Simulation summary

With MS-B86bl, we obtain for Sr3Ca3As4P2 (space group P-62m) a ΔEf of -1.11 eV atom⁻¹.